Simulation summary

Task: estimate the r2SCAN + SOC + Boltzmann transport result for Co2HfSi2 in I4/mmm (remark: the same calculation in r2SCAN missed its lab check).
Answer: a-axis phonon-limited resistivity at 295 K 18.5 μΩ-cm, c-axis phonon-limited resistivity at 295 K 7.64 μΩ-cm and ρ_ph,avg at 295 K (average over directions) 12.6 μΩ-cm

Q: What does r2SCAN+rVV10 give for rock salt AlN with Zn on 25% of the cation sites and Hf on 25% of the cation sites (stress-free, one quasi-random Al24Zn12Hf12N48 cell)?
A: The effective coordination number around N is 5.6 and the average bond length l_av of N is 2.111 Å.

Q: What does PBEsol ΔSCF on r2SCAN+rVV10 geometries give for a surface Rh atom (bonded to H and 9 Rh; level with the adsorbate-free surface's top heavy atom; one of 3 alike) beside adsorbed atomic H on bare Rh(111) (coverage 1.01 per nm²)?
A: The Rh 3d5/2 binding energy (referenced to the Fermi level, calibrated to one measured line) is 306.79 eV and the ΔE_B(Rh 3d5/2) relative to the substrate line is -0.43 eV.

Task: estimate the r2SCAN+rVV10 result for a Si atom (in Cl2Si; bonded to 2 Cl, and to 2 O of the surface) of reacted SiCl4 (split into Cl2Si (on O) and 2 × Cl (on Al)) on Al2O3 (amorphous, bare surface) (coverage 0.90 per nm²) (remark: one small patch, and a learned potential made the glass; other products may be lower).
Answer: smallest bonded Si–Cl distance 2.00 Å, largest bonded Si–Cl distance 2.01 Å, shortest Si–O bond length to the surface 1.64 Å, longest adsorbate–surface Si–O bond 1.65 Å and Δz above the uppermost heavy atom of the adsorbate-free surface 1.1 Å

Q: What does harmonic transition-state theory on optB88-vdW//rev-vdW-DF2 give for dissociation of adsorbed SiF2I into SiF2* and I* on Si-terminated NbSi2(10-12) (remark: the same calculation in rev-vdW-DF2 missed its lab check on barriers)?
A: The log10 k_fwd (s⁻¹) at 200 °C is 11.3, the log10 k_fwd (s⁻¹) at 300 °C is 11.6, the log10 k_fwd (s⁻¹) at 400 °C is 11.7 and the log10 of the reverse rate constant in s⁻¹ at 300 °C, per site at unit coverages is 8.5.

Task: estimate the r2SCAN-D4//ωB97X-D3(BJ) result for the product complex of the gas-phase ligand exchange InF3 + AlI3 → InF2I + AlFI2 (singlet) (remark: not checked against measurements).
Answer: enthalpy relative to the separated reactants at 298 K -350.0 kJ/mol

Q: What does ωB97M-V//ωB97X-D3(BJ) give for the gas-phase unimolecular decomposition of the Be(OH)2 cation to the Be(OH) cation and neutral OH (remark: not checked against measurements)?
A: The dissociation energy D_0 is 2.56 eV.

Task: estimate the HSE06 ΔSCF on r2SCAN+rVV10 geometries result for an O atom (in a molecule with no bond to the surface; bonded to C and Si; one of 2 alike) of intact adsorbed (3-aminopropyl)triethoxysilane on α-cristobalite SiO2 (101) with silanol number α_OH = 4.9 nm⁻² (single silanols) (coverage 0.61 per nm²) (remark: not checked against measurements).
Answer: core-level O 1s binding-energy shift (relative to O bonded to C and Si in gaseous APTES) 0.10 eV

Task: estimate the r2SCAN+rVV10 result for CF3COOH on bare CoSi2(111) terminated by a Si-Co-Si trilayer (coverage 0.91 per nm², reacted: split into OH (on Co and Si) and C2OF3 (on Co and Si), 1 C-O bond opened) (remark: not checked against measurements; other products may be lower).
Answer: E_ads for reactive adsorption from the gas phase (negative if exothermic) -2.16 eV

Task: estimate the transition-state theory on HSE06-D3(BJ)//r2SCAN+rVV10 result for MoCl5 adsorbed on amorphous Si3N4 with 4.3 F and 4.3 NH per nm² (1.16 nm² cell, gas at 10 Pa) (remark: not checked against measurements; one patch of a glass that a learned potential made; the slab has a lower form).
Answer: log₁₀ of the equilibrium fractional surface coverage of the undissociated molecule at 250 °C, reactions excluded -3.4

Q: What does ωB97X-D3(BJ) give for gaseous MoOF4⁺ (doublet, cation of: tetrafluorooxomolybdenum)?
A: The lowest Hirshfeld spin population (N_α − N_β) on one F atom is 0.00 and the most positive spin population of an individual fluorine atom from Hirshfeld analysis is 0.99.

Q: What does PBE0-D3(BJ) give for the gas-phase reaction Fe(EtCp)2 → Fe(EtCp) + EtCp (remark: not checked against measurements; a ground state's spin is unsure)?
A: The bond-breaking enthalpy at 298 K is 381.3 kJ/mol and the reaction entropy at 298 K and 1 bar is 247 J/(mol K).